Simulation summary

ZrSn2O6 (P-31m, trigonal), Vac_O^0 center, 27-atom cell | HSE06 hybrid DFT | theoretical widest band gap in the vicinity of the Fermi level: 2.941 eV | theoretical highest occupied to lowest unoccupied eigenvalue gap: 2.941 eV